Relaxed structures from a DFT study of an O vacancy near the interface of HfO2/SiO2 on Si(001)

They can include metastable forms and reference structures, such as a clean host or a free molecule. Learned potentials proposed many of the starting structures, and made any amorphous part.

A periodic cell (H8Hf66O259Si244), relaxed in HSE06:
577
Lattice="10.8885 10.8885 0 -10.8885 10.8885 0 1.0762 -0.3654 37.9438" pbc="T T T"
O -8.039 13.615 0.076
Si -6.859 14.738 0.129
O -2.565 8.11 0.201
O 2.857 13.617 0.151
O -2.558 19.006 0.208
Si -1.43 9.27 0.252
Si 4.036 14.737 0.284
Si -1.415 20.158 0.263
Si 1.596 1.735 0.377
Si 2.008 7.069 0.372
Si -6.781 9.391 0.412
Si 4.112 9.397 0.42
Si 1.6 12.617 0.419
Si 2.011 17.94 0.37
Si -3.684 6.973 0.492
Si -3.406 12.695 0.549
Si -3.671 17.866 0.509
Si -1.708 3.578 0.607
Si 7.511 12.686 0.574
Si -1.714 14.463 0.601
Si 0.243 8.16 1.538
Si 0.252 19.038 1.541
Si 3.053 5.446 1.649
Si 2.834 10.947 1.619
Si -8.06 10.954 1.594
Si -5.237 13.701 1.599
Si -5.253 8.197 1.736
Si 5.641 8.2 1.74
Si -2.419 10.914 1.685
Si 8.49 10.908 1.709
Si 5.676 13.67 1.656
Si 3.031 16.349 1.712
Si 0.113 2.766 1.829
Si -2.574 5.388 1.794
Si 0.098 13.654 1.842
Si -2.566 16.274 1.8
Si -6.617 12.289 2.938
Si 1.579 4.165 3.026
Si -1.098 6.801 2.982
Si -9.354 9.544 2.981
Si 1.528 9.54 2.989
Si -3.855 9.579 3.028
Si 7.039 9.576 3.039
Si 4.275 12.271 2.974
Si -1.092 17.685 2.991
Si -3.96 4.112 3.149
Si -6.544 6.805 3.115
Si 4.342 6.79 3.091
Si -3.979 15.001 3.128
Si 1.559 15.048 3.056
Si -1.094 1.3 3.174
Si -1.115 12.183 3.168
Si -2.533 2.712 4.42
Si 0.227 5.49 4.409
Si -7.974 8.198 4.368
Si -2.483 8.172 4.352
Si 2.914 8.184 4.358
Si -5.261 10.932 4.352
Si 5.635 10.919 4.373
Si -7.957 13.636 4.351
Si -2.551 13.6 4.408
Si 2.928 13.632 4.366
Si 0.218 16.38 4.431
Si -2.479 19.056 4.358
Si -5.243 5.472 4.524
Si 5.642 5.472 4.514
Si -10.627 10.842 4.479
Si 0.25 10.843 4.476
Si -1.146 4.097 5.747
Si 4.286 9.54 5.737
Si -6.6 9.556 5.735
Si -1.163 14.982 5.748
Si 4.252 4.086 5.78
Si -3.829 6.842 5.786
Si 1.571 6.846 5.758
Si 7.057 6.838 5.784
Si -1.153 9.502 5.777
Si -9.277 12.268 5.765
Si -3.91 12.257 5.758
Si 1.602 12.264 5.769
Si 6.987 12.257 5.764
Si 4.252 14.974 5.788
Si 1.572 17.74 5.764
Si -1.148 20.391 5.778
Si 0.217 2.733 7.11
Si -2.49 5.454 7.14
Si 2.911 5.475 7.115
Si -5.227 8.201 7.114
Si 0.208 8.161 7.143
Si 5.662 8.194 7.118
Si -7.934 10.913 7.139
Si -2.528 10.891 7.092
Si 2.951 10.906 7.135
Si 8.366 10.89 7.096
Si -5.252 13.623 7.119
Si 0.208 13.621 7.11
Si 5.64 13.622 7.121
Si -2.497 16.34 7.144
Si 2.912 16.367 7.119
Si 0.209 19.052 7.148
Si -1.169 1.367 8.454
Si -3.885 4.088 8.474
Si 1.562 4.119 8.47
Si -6.592 6.818 8.469
Si -1.143 6.811 8.516
Si 4.295 6.813 8.47
Si -9.315 9.536 8.477
Si 1.571 9.531 8.477
Si -3.861 9.553 8.482
Si 7.028 9.55 8.481
Si -6.573 12.273 8.505
Si -1.174 12.255 8.454
Si 4.314 12.268 8.5
Si -3.89 14.974 8.477
Si 1.558 15.008 8.467
Si -1.145 17.699 8.516
Si 2.953 2.789 9.818
Si 5.648 5.45 9.842
Si -5.238 5.452 9.838
Si -7.935 8.187 9.839
Si 2.953 8.184 9.838
Si 0.168 10.872 9.805
Si 5.694 10.915 9.849
Si 11.059 10.874 9.808
Si -2.541 13.6 9.835
Si 8.35 13.601 9.833
Si 2.951 13.676 9.813
Si 0.211 5.446 9.865
Si -2.522 8.182 9.856
Si 8.366 8.18 9.858
Si -5.194 10.917 9.851
Si 0.21 16.335 9.866
Si 1.561 12.271 11.05
Si 1.562 1.383 11.053
Si -1.202 4.089 11.175
Si -3.9 6.821 11.198
Si 1.586 6.825 11.198
Si 6.988 6.82 11.2
Si -6.532 9.538 11.18
Si -1.183 9.543 11.242
Si 4.356 9.537 11.178
Si 9.706 9.542 11.242
Si -1.203 14.977 11.176
Si 4.315 14.999 11.245
Si 1.586 17.714 11.197
Si 4.316 4.11 11.252
Si -3.862 12.251 11.268
Si 7.027 12.251 11.265
Si 0.174 2.658 12.412
Si -7.921 10.978 12.382
Si 2.967 10.978 12.379
Si 0.174 13.546 12.411
Si -2.55 5.468 12.551
Si 2.965 5.522 12.588
Si -5.206 8.183 12.615
Si 0.219 8.178 12.556
Si 5.683 8.184 12.615
Si -5.212 13.623 12.639
Si 5.675 13.624 12.634
Si -2.551 16.355 12.555
Si 2.965 16.409 12.585
Si 0.219 19.066 12.557
Si -2.558 10.853 12.677
Si 8.331 10.853 12.676
Si 1.53 4.048 13.686
Si -9.221 9.608 13.723
Si 1.668 9.609 13.721
Si 1.53 14.936 13.685
Si -1.159 6.821 13.908
Si -6.611 12.207 13.908
Si -1.103 12.215 13.905
Si 4.277 12.209 13.905
Si 9.786 12.214 13.905
Si -1.159 17.709 13.91
Si -6.636 6.925 14.032
Si 4.253 6.927 14.032
Si -3.877 15.015 14.006
Si 7.012 15.016 13.999
Si -3.883 9.482 14.132
Si 7.006 9.483 14.132
Si 2.62 2.524 15.047
Si 0.042 5.183 15.044
Si 2.619 13.413 15.047
Si 0.042 16.07 15.045
Si 0.562 0.189 15.141
Si 0.562 11.078 15.14
Si -2.166 2.971 15.163
Si -7.609 8.783 15.198
Si 3.279 8.785 15.197
Si -5.79 10.407 15.208
Si 5.098 10.409 15.206
Si -2.165 13.858 15.168
Si -5.032 5.769 15.296
Si 5.855 5.772 15.299
Si -2.646 7.848 15.448
Si 8.244 7.849 15.451
O 1.561 1.4 15.578
O -1.053 4.088 15.641
O 1.562 12.288 15.578
O -1.051 14.974 15.644
O -3.826 6.769 15.746
O 7.064 6.77 15.748
H 0.824 5.805 16.133
H 0.825 16.692 16.135
O 3.04 3.334 16.391
O 3.038 14.222 16.391
O 0.321 10.258 16.541
O -2.717 13.089 16.5
O 8.167 13.094 16.494
O 0.322 21.147 16.544
H -5.51 10.835 16.609
H 5.376 10.838 16.607
O 5.129 5.408 16.711
O 2.499 8.671 16.667
O 5.135 16.285 16.707
O 2.499 19.557 16.668
O -1.976 8.1 16.936
O -1.976 18.989 16.94
Si 1.292 9.377 17.515
Si 1.294 20.265 17.517
Si 2.581 3.396 17.939
Si 2.58 14.285 17.94
O -4.42 14.433 17.891
O 6.464 14.421 17.903
O -0.846 5.934 17.985
Si -3.029 13.614 17.997
Si 7.861 13.611 17.994
O -0.846 16.824 17.988
O 1.064 4 18.068
Si 5.313 4.649 18.114
O 1.064 14.89 18.071
Si 5.314 15.533 18.115
Si -1.094 7.522 18.181
O 0.343 8.263 18.199
Si -1.093 18.412 18.185
O 0.343 19.154 18.203
O -1.671 3.496 18.471
O -1.671 14.386 18.474
O 3.822 4.218 18.612
Si -0.392 4.511 18.635
O -8.23 12.805 18.558
O 2.656 12.806 18.559
O 3.821 15.108 18.612
Si -0.392 15.401 18.638
O -8.918 10.276 18.678
O 1.967 10.277 18.677
O -3.419 12.404 18.968
O 7.484 12.389 18.956
O -4.945 5.565 19.291
O 5.94 5.564 19.294
Si -8.827 11.663 19.513
Si 2.059 11.663 19.513
O -1.86 7.767 19.618
O -1.858 18.656 19.624
O 0.556 1.273 19.885
O 0.555 12.161 19.888
O -4.231 10.094 19.982
O 6.665 10.087 19.977
O -0.184 4.741 20.208
O -0.185 15.63 20.212
Si 7.533 11.445 20.252
Si -3.361 11.45 20.257
O -1.769 11.154 20.456
O 9.124 11.151 20.463
Si -4.513 5.197 20.809
Si -4.515 16.081 20.812
O -7.961 11.5 20.86
O 2.925 11.497 20.859
Si -0.498 1.04 21.06
O -3.074 4.544 21.098
Si -0.503 11.927 21.059
O -3.075 15.431 21.099
Si -1.689 7.999 21.217
Si -1.693 18.885 21.224
Hf -4.896 8.813 21.305
Hf 5.993 8.806 21.297
O -5.62 15.059 21.448
O 5.267 15.066 21.444
O -4.52 6.672 21.503
O 6.364 6.666 21.509
O -0.529 8.954 21.617
O -3.823 12.112 21.647
O 7.063 12.114 21.635
O -0.539 19.845 21.632
O 3.246 5.776 21.683
O 3.24 16.669 21.68
Hf -1.177 4.477 21.827
Hf -1.18 15.363 21.828
O -0.853 2.425 21.9
O -6.741 8.247 21.879
O 4.152 8.243 21.903
O -0.859 13.311 21.901
O -3.037 8.567 22.034
O 7.845 8.563 22.036
O -1.574 6.585 22.064
O -1.579 17.471 22.069
O 2.845 3.166 22.184
Si 3.88 4.386 22.21
O 1.556 7.719 22.164
O 2.842 14.057 22.18
Si 3.877 15.278 22.203
O 1.555 18.615 22.162
O 0.164 0.294 22.338
O 0.154 11.179 22.339
Si 3.015 7.203 22.389
Si 3.015 18.1 22.379
O -5.477 10.274 22.59
O 5.418 10.267 22.58
Hf -7.755 11.943 22.775
Hf 3.127 11.942 22.774
Hf 0.696 9.249 23.137
Hf 0.698 20.142 23.14
O 0.385 4.813 23.159
O 0.381 15.705 23.158
Hf -3.314 6.65 23.323
O -8.291 9.981 23.291
O 2.591 9.978 23.285
Hf -3.319 17.529 23.33
Hf -4.314 11.753 23.538
Hf 6.574 11.751 23.525
O -6.005 12.835 23.592
O 4.883 12.835 23.574
O 1.588 1.833 23.735
O 1.579 12.724 23.727
O -4.423 5.027 23.831
O -4.423 15.906 23.845
O 3.835 4.616 23.863
O -2.038 4.881 23.947
O 3.833 15.507 23.858
Hf -0.451 1.562 23.955
O -5.01 7.626 24.046
Hf -0.457 12.447 23.954
O -2.487 12.891 24.016
O 8.404 12.887 24.005
O -2.04 15.767 23.954
O 3.344 7.223 24.06
O 5.876 7.615 24.061
Hf -6.446 9.216 24.144
Hf 4.442 9.206 24.131
O 3.348 18.122 24.052
Hf 1.84 3.842 24.194
Hf 1.837 14.733 24.186
Hf -0.468 6.048 24.735
O 0.572 7.842 24.67
O -0.256 10.628 24.742
O 10.639 10.63 24.738
Hf -0.47 16.936 24.736
O 0.568 18.734 24.672
O -2.166 7.454 24.785
O -2.171 18.336 24.79
O -4.67 10.173 24.908
O 6.219 10.168 24.896
Hf 5.037 5.927 25.009
Hf -3.39 14.511 25.038
Hf 7.494 14.511 25.016
Hf 5.038 16.825 24.995
O -7.176 11.228 25.094
O 3.71 11.23 25.075
O 0.117 3.072 25.273
O 0.108 13.961 25.27
O 1.369 5.497 25.467
O -4.315 12.581 25.543
O 6.569 12.579 25.527
O 1.368 16.387 25.463
Hf -6.355 13.082 25.734
Hf 4.532 13.089 25.71
O 2.712 3.021 25.913
O 2.708 13.905 25.899
O 5.581 14.91 25.934
Hf 2.155 7.324 26.024
O -7.182 8.784 26.042
O 3.706 8.784 26.033
O -5.308 14.906 25.952
Hf 2.154 18.217 26.02
O -4.199 6.287 26.336
O 6.692 6.274 26.349
O 3.751 6.029 26.53
O -2.285 9.78 26.535
O 8.61 9.773 26.526
O 3.75 16.923 26.514
O -1.111 6.009 26.608
O -1.112 16.89 26.612
Hf -2.592 7.594 26.786
Hf 8.297 7.585 26.791
Hf -0.365 10.438 26.797
Hf 10.53 10.44 26.793
Hf -4.068 10.666 26.773
Hf 6.829 10.652 26.755
O 1.461 0.781 26.874
O -2.909 3.768 26.912
O 1.279 9.127 26.882
Hf -7.865 10.477 26.937
Hf 3.018 10.48 26.917
O 1.453 11.669 26.862
O -2.912 14.646 26.942
O 1.281 20.018 26.888
O -0.959 1.465 27.053
O -0.965 12.353 27.069
Hf 0.94 2.718 27.182
Hf 0.929 13.606 27.17
O -6.191 11.791 27.372
O 4.688 11.8 27.352
O -4.391 8.843 27.575
O 6.502 8.834 27.567
Hf -4.384 4.93 27.899
Hf -4.386 15.811 27.916
O -0.916 7.94 28.026
O -0.919 18.821 28.033
O 1.944 6.904 28.084
O 1.944 17.8 28.075
O -0.507 3.924 28.202
O -3.632 12.041 28.209
O 7.255 12.038 28.182
O -0.508 14.808 28.218
O 2.234 14.684 28.325
O 2.24 3.788 28.353
Hf -2.019 13.392 28.409
Hf 8.866 13.399 28.38
Hf 3.376 5.468 28.519
O -2.87 6.185 28.548
O -5.978 14.573 28.496
O 4.902 14.579 28.469
Hf 3.376 16.365 28.499
O -2.87 17.062 28.563
Hf -0.939 5.866 28.749
Hf -0.938 16.75 28.757
O -5.675 6.41 28.854
O 5.212 6.406 28.865
O -8.112 9.73 28.902
O 2.776 9.721 28.879
O -0.265 10.33 28.876
O 10.616 10.333 28.866
Hf 0.833 8.514 28.98
Hf 0.825 19.403 28.985
Hf 5.589 12.779 29.201
Hf -5.284 12.782 29.263
O 0.918 1.882 29.37
Hf -5.119 8.345 29.401
Hf 5.765 8.347 29.397
O 0.92 12.76 29.361
O 7.29 14.364 29.41
O -3.607 14.342 29.456
O -5.47 10.507 29.681
O 5.401 10.491 29.656
O -7.157 12.408 29.917
O 3.725 12.401 29.901
O 0.175 6.937 30.115
O 0.18 17.818 30.116
Hf 2.359 2.963 30.24
Hf 2.354 13.865 30.205
O -1.619 12.757 30.294
O 9.256 12.766 30.267
O 2.923 5.075 30.413
O -3.508 8.223 30.382
O 7.381 8.23 30.374
O 2.904 15.991 30.384
Hf -7.265 10.386 30.549
Hf 3.606 10.372 30.532
Hf 0.009 11.373 30.586
Hf 10.877 11.379 30.581
O -1.348 4.651 30.751
O -1.372 15.542 30.775
O -6.461 8.5 30.915
O 4.416 8.488 30.91
O 0.913 9.355 30.885
O 0.867 20.246 30.886
O 5.845 13.389 31.244
O -5.047 13.383 31.347
Hf -2.97 14.112 31.439
Hf 7.919 14.132 31.402
O 1.912 0.851 31.595
O 1.943 11.734 31.61
O 1.056 3.683 31.686
O 1.055 14.581 31.654
Si -3.174 8.401 31.95
Si 7.722 8.413 31.939
Si -0.316 4.498 31.971
Si -0.312 15.387 31.972
O -3.819 4.923 32.093
Hf 0.271 7.861 32.139
O 3.499 14.267 32.075
Hf 0.275 18.75 32.146
O 3.52 3.385 32.178
O -1.716 7.833 32.198
O -3.836 15.754 32.198
O -1.715 18.728 32.197
O 2.402 7.199 32.26
O -3.413 9.942 32.347
O 7.47 9.951 32.333
O -0.994 10.959 32.275
O 9.874 10.998 32.282
O 2.399 18.093 32.253
Hf 2.503 5.171 32.488
Si 4.824 13.48 32.515
Hf 2.513 16.071 32.464
O 0.346 5.811 32.621
O 7.802 12.595 32.632
O 0.352 16.698 32.623
O -7.75 9.806 32.691
O 3.204 9.835 32.708
O -3.046 12.578 32.672
Si -6.055 13.464 32.674
O -4.382 7.585 32.761
O 6.52 7.587 32.75
O -6.68 11.939 32.836
Si -2.45 11.113 32.943
Si 8.408 11.142 32.933
O 4.249 11.998 32.877
O 4.726 16.839 32.95
O 4.748 5.947 33.029
Hf -6.838 7.952 32.961
Hf 4.045 7.95 32.97
Si -8.2 11.332 32.987
Si 2.738 11.359 32.999
O -1.14 3.597 33.074
Si -4.515 5.938 33.101
Si 6.391 5.963 33.141
O -1.102 14.478 33.093
O 0.288 8.707 33.931
O 5.429 14.185 33.853
O 0.294 19.6 33.937
O 1.857 0.749 34.298
O 1.92 11.67 34.317
O 2.422 5.226 34.442
O 2.44 16.105 34.424
O -3.717 5.84 34.519
O -2.565 10.938 34.567
O 8.263 10.963 34.555
O -3.701 16.758 34.556
Si -0.932 3.441 34.733
Si -0.88 14.332 34.748
O 3.388 7.648 34.822
O 3.42 18.517 34.821
O 0.585 2.873 35.068
Si -5.816 13.656 35.144
O 0.641 13.78 35.095
O 3.435 2.514 35.248
O -1.647 7.465 35.248
O -1.273 4.913 35.287
O -4.658 12.491 35.32
O -2.056 13.387 35.272
O 3.488 13.413 35.339
O 8.761 13.407 35.259
O -1.252 15.8 35.299
O -1.621 18.353 35.271
Si 1.912 1.933 35.414
Si -0.154 8.141 35.365
Si 5.11 13.671 35.382
Si 2.45 17.354 35.444
Si -0.128 19.03 35.374
Si -2.42 6.062 35.481
Si 2.424 6.483 35.45
Si -3.065 12.141 35.522
O 6.19 12.444 35.526
Si 1.962 12.834 35.455
Si -2.391 16.952 35.506
Si 7.803 12.131 35.568
O 0.916 6.994 35.744
O 0.946 17.882 35.738
O -5.491 14.634 36.447
O -0.105 9.227 36.601
O 5.438 14.675 36.625
O -0.076 20.112 36.614
O 1.85 1.253 36.882
O 2.859 5.922 36.91
O 1.874 12.137 36.912
O 2.874 16.789 36.907
O -3.035 5.999 36.98
O -3.012 16.876 37.002
H -5.058 9.59 37.142
O -2.834 11.717 37.052
O 8.15 11.684 37.069
H -0.167 3.636 37.215
H 5.834 9.608 37.155
H -0.149 14.535 37.222
O -6.79 7.894 37.89
O 4.098 7.909 37.889
